{"compound": "AuAlS₂", "space_group": "P3m1, trigonal", "method": "hybrid DFT (HSE06)", "magnetization M [μ_B/atom]": 0.0}
{"compound": "Ta4Ni2C3", "space_group": "P4/mmm", "method": "DFT (r2SCAN)", "magnetization M [μ_B/atom]": 0.0}
{"compound": "RbTlSe₂", "space_group": "I4/mcm, tetragonal", "method": "DFT (r2SCAN)", "magnetization M [μ_B/atom]": 0.0}
{"compound": "RbTl₂Al₂F₉", "space_group": "P4bm, tetragonal", "method": "DFT (r2SCAN)", "magnetization M [μ_B/atom]": 0.0}
{"compound": "UNCl", "space_group": "P4/nmm, tetragonal", "method": "DFT (PBE)", "magnetization M [μ_B/atom]": 0.7}
{"compound": "In₂SbAs", "space_group": "P-4m2, tetragonal", "method": "DFT (r2SCAN)", "magnetization M [μ_B/atom]": 0.0}
{"compound": "Cs3Fe4O7(OH)·H2O", "space_group": "P1", "method": "DFT (PBE)", "magnetization M [μ_B/atom]": 0.0}
{"compound": "Ca₂CoNi₂Rh", "space_group": "C2/m, monoclinic", "method": "DFT (r2SCAN)", "magnetization M [μ_B/atom]": 0.4}
{"compound": "BaRh₂B₂", "space_group": "I4/mmm, tetragonal", "method": "DFT (PBE)", "magnetization M [μ_B/atom]": 0.0}
{"compound": "Cs₂NbSF₅", "space_group": "I4mm, tetragonal", "method": "r²SCANh", "magnetization M [μ_B/atom]": 0.0}
{"compound": "K₃Na₂Mn₅O₁₀", "space_group": "Pmmn, orthorhombic", "method": "r²SCAN+U+rVV10", "magnetization M [μ_B/atom]": 0.0}
{"compound": "LiMg₂GaS₄", "space_group": "I-42m, tetragonal", "method": "DFT (r2SCAN)", "magnetization M [μ_B/atom]": 0.0}
{"compound": "Li₂Ca₂MgO₄", "space_group": "R-3m, rhombohedral", "method": "DFT (r2SCAN)", "magnetization M [μ_B/atom]": 0.0}
{"compound": "TbS₂", "space_group": "P2₁/c, monoclinic", "method": "DFT (PBEsol)", "remark": "4f moments left out", "magnetization M [μ_B/atom]": 0.0}
{"compound": "Hf2Nb3Ir3", "space_group": "P63/mcm", "method": "DFT (r2SCAN)", "magnetization M [μ_B/atom]": 0.0}
{"compound": "PbU₂O₄Br₄", "space_group": "C2/m, monoclinic", "method": "r²SCAN+rVV10", "magnetization M [μ_B/atom]": 0.0}